Simulation summary

Q: What does r²SCAN ΔSCF on r²SCAN+rVV10 geometries give for a C atom (bonded to 2 C and O, and to Ru of the surface; one of 2 alike) of intact adsorbed acetylacetone (enol) on clean (110) surface of RuAl (surface coverage 1.00 nm⁻²) (remark: its lab check passed, but had no case like this)?
A: The binding energy Eb of the carbon 1s level with respect to the Fermi energy after calibration to one experimental line is 285.88 eV.

Q: What does RPBE on r²SCAN+rVV10 geometries give for lone Li atom on a substrate-free pristine GaS single layer (remark: not checked against measurements)?
A: The trans-sheet penetration energy barrier measured from the as-landed position is 1.17 eV.

Q: What does ωB97X-D3(BJ) give for gaseous CH3CO⁻ (singlet, anion of: acetyl radical)?
A: The vibrational zero-point energy is 1.119 eV, the lowest harmonic vibrational wavenumber is 113 cm-1 and the largest harmonic wavenumber is 3077 cm-1.

Q: What does RPBE//r²SCAN+rVV10 give for the reaction GeH3* → GeH2* + H* (decomposition of an adsorbed fragment; the group's H moves to a surface Si atom that is two bonds from its site, and its Ge atom bonds to a surface Si atom that is bonded to its site) at the two atoms of one dimer (Si-GeH3 and Si-H) on otherwise clean Si(001)-2×1 with its in-plane lattice constant strained by +3.0% (in-plane supercell area 2.51 nm²) (remark: r2SCAN+rVV10 missed its lab check on barriers; a bare dimer is flat rather than buckled in some state; on this stretched face a flat dimer may be lower; the path was followed in a higher electronic state)?
A: The forward reaction barrier, Ea,fwd is 0.69 eV and the energy barrier of the reverse step is 0.53 eV.

Task: estimate the RPBE//r²SCAN+rVV10 result for the reaction Hf(hfac)4* → Hf(hfac)4(g) at the added Hf atom (originally bonded to 6 F) on HfF4(100) with one added HfF4 unit (1.52 nm² slab cell) (remark: not checked against measurements; crowded by its periodic images).
Answer: desorption energy of the etching product -2.17 eV

Q: What does HSE06 on r²SCAN geometries give for a Ga atom (bonded to 5 O; 2.77 Å from the defect) at interstitial H (charge +1; as a hydroxyl; nearest metals Ga at 2.3 Å, Ga at 2.4 Å, Ga at 2.4 Å, Ga at 2.8 Å and Ga at 3.0 Å) in amorphous form of Ga2O3 (remark: such values missed their lab check; a learned potential made the glass)?
A: The ⁷¹Ga quadrupole coupling constant (C_Q) is -13.1 MHz.

Q: What does CCSD(T)//ωB97X-D3(BJ) give for the gas-phase dissociative electron attachment e⁻ + SiHFCl → SiHCl⁻ + F (remark: not checked against measurements)?
A: The minimum energy thermochemically required for the reaction at 0 K is 3.97 eV.

Q: What does RPBE ΔSCF on r²SCAN+rVV10 geometries give for a C atom (in C2H6N; bonded to 3 H and N; C-N 1.47 Å) of the adsorbed product of the step Ti(NMe2)4 → Ti(NMe2)3* + NMe2* on Ru(0001)-(2×2) with 0.25 ML of O in hcp sites (surface coverage 0.99 nm⁻²) (remark: not checked against measurements; the product may have lower forms)?
A: The C 1s core-electron binding energy shift (ΔCEBE) referenced to C attached to 3 H and one N in gaseous Ti(N(CH3)2)4 after addition of the work function of the surface without adsorbates is -0.51 eV.

Task: estimate the r²SCAN+rVV10//rev-vdW-DF2 result for the reaction Ni(acac)2* → Ni(CH3C(O)CC(CH3)O)(acac)* + H* on Al/Ni-terminated NiAl(110) (acac: acetylacetonate) (remark: the same calculation in rev-vdW-DF2 missed its lab check; a much lower path may exist).
Answer: energy barrier for the surface reaction from the adsorbed initial state 2.19 eV and energy of the activated complex relative to the reactant in the gas phase -0.15 eV

Q: What does RPBE//r²SCAN+rVV10 give for the etch step (*O)3SiF + HF(g) + HF(g) → (*O)2SiF2 + *OH + HF(g) (HF breaking the Si-O back bond, with a second HF as the proton's relay) on amorphous SiO2 surface bearing 1.4 free OH groups per square nanometer (Si center, neighbors before reaction F (1.58 Å), O (1.63 Å), O (1.63 Å) and O (1.65 Å), scission of the 1.65 Å bond, 1.45 nm² cell) (remark: not checked against measurements; one patch of a glass that a learned potential made; one site of one small amorphous model; other bonds change too; the surface is metastable, as it has a lower form)?
A: The E(separated products) − E(separated reactants) is -1.49 eV, the reaction energy from separated reactants to adsorbed products is -1.74 eV and the E_des of the gaseous product is 0.25 eV.

Q: What does r2SCAN give for SrPtIn2 [Cmcm] (r²SCAN geometry, a < c < b setting)?
A: The average Fermi velocity is 6.95 ×10⁵ m/s.

Task: estimate the ωB97M-V//ωB97X-D3(BJ) result for the gas-phase dissociation InMe2(iPr) → InMe2 + iPr (remark: not checked against measurements).
Answer: D_0 2.29 eV